First-principles data

r²SCAN predicts that Ga2Al3 (space group C2/m) has a computed band gap of 0.0 eV. HSE06@PBE predicts that WSTe (space group R3m) has a computed band gap of 0.9 eV. r²SCAN predicts that Ba2CaNSb (space group P4/mmm) has a computed band gap of 0.0 eV. GGA-PBEsol gives the MgCdS2 (11-20) surface (space group R3m) (film 6.1 angstroms in thickness) a computed band gap of 2.4 eV. PBE0 predicts that Y2Sc3InN6 (space group C2/m) has a computed band gap of 2.3 eV. HSE06@PBE gives the fluorite-type strontium fluoride (110) surface (film 12.0 angstroms in thickness) a computed band gap of 7.5 eV. HSE06 predicts that silica (space group I4_1/amd) has a computed band gap of 8.2 eV. In the lab, SiO2 (hexagonal, P3121) shows a band gap of 8.9 eV (direct). PBE0@PBE predicts that the MgZnSe2 (11-20) surface (space group P3m1) (film 4.1 angstroms in thickness) has a computed band gap of 4.6 eV.